Calculated properties

Calculations on Ge₃Si in C2/m, no. 12 (ε_biaxial = +1%, strain plane (11-20)) with PBEsol0 yield a calculated widest gap near the Fermi level of 1.212 eV and a calculated gap between filled and empty levels of 1.212 eV.

Calculations on Y2Sc2InN5 in I4mm with DFT (PBEsol) (remark: without LO-TO splitting) yield a top optical phonon of 628 cm-1.

With rev-vdW-DF2, we obtain for the MnP-type PdSi(010) surface (5.2-Å-thick slab) (remark: doubtful: it includes the strain energy of another functional's geometry) a surface energy of 1.59 J/m2.

With rev-vdW-DF2, we obtain for a 2D form of CoIrCl₆ (cobalt iridium chloride) in C2, no. 5 (1L) an energy of formation of -0.68 eV/atom.

With r2SCAN meta-GGA, we obtain for the (100) surface plane of HfTi₅N₆ (hafnium titanium nitride) in C2/m, no. 12 (19.4-Å-thick slab) a density of states within about 0.2 eV of the Fermi level of 0.423 states/eV per atom.

With r2SCAN meta-GGA, we obtain for the (101) surface plane of CaCo₂As₂ (calcium cobalt arsenide) in I4/mmm, no. 139 (11.0-Å-thick slab) a net moment of 0.27 μB/atom.

Calculations on Zr₂TaNbN₄ (zirconium tantalum niobium nitride) in Pmm2, no. 25 with vdW-DF-C09 yield a density of states within about 0.4 eV of the Fermi level of 0.346 states/eV per atom.

With SevenNet-0 (machine-learned potential), we obtain for Hf₆ZrMoN₄ (hafnium zirconium molybdenum nitride) in Imm2, no. 44 a volume of 15.2 Å³/atom.